Calculated properties

With r2SCAN, we obtain for InMoO$_4$F in C2/m a total (electronic + ionic) dielectric constant of 6.0.

With r2SCAN, we obtain for 2H delafossite AgAlO$_2$ (+1.5% biaxial strain in the (11-20) plane) a total (electronic + ionic) dielectric constant of 10.2.

With PBEsol, we obtain for FrCsAgInCl$_6$ in F$\bar{4}$3m (remark: doubtful) a total (electronic + ionic) dielectric constant of 9.7.

Calculations on ZnAlSbTe in R3m (-2% uniaxial strain along [1-100]) with PBEsol (remark: doubtful) yield a total (electronic + ionic) dielectric constant of 12.5.

Calculations on KHO in Cmc2$_1$ with r2SCAN yield a total (electronic + ionic) dielectric constant of 7.7.

With PBEsol, we obtain for RbHgScF$_6$ in P312 (+2.4% uniaxial strain along [11-20], other dimensions held) a total (electronic + ionic) dielectric constant of 8.2.

With r2SCAN+D4, we obtain for AlInO2 in I4mm (+2% uniaxial strain along [110], other dimensions held) a total (electronic + ionic) dielectric constant of 9.5.

With r2SCAN, we obtain for YTlSe$_2$ in P6$_3$/mmc (+2% biaxial strain in the (0001) plane, other dimensions held) a total (electronic + ionic) dielectric constant of 24.0.

With r2SCAN, we obtain for InAl$_3$P$_4$ in Pmm2 a total (electronic + ionic) dielectric constant of 10.2.

Calculations on LaCoH$_6$ in R$\bar{3}$m (-1.5% biaxial strain in the (0001) plane, other dimensions held) with r2SCAN yield a total (electronic + ionic) dielectric constant of 22.9.

Calculations on orthorhombic perovskite SrZrO$_3$ in Pnma (+1% biaxial strain in the (001) plane) with r2SCAN yield a total (electronic + ionic) dielectric constant of 38.6. As measured, unstrained SrZrO3 (Pnma) has a static permittivity of 30 (ceramic, at 11 GHz).

Calculations on In$_2$AlAs$_2$P in Cm with PBEsol (remark: doubtful) yield a total (electronic + ionic) dielectric constant of 14.5.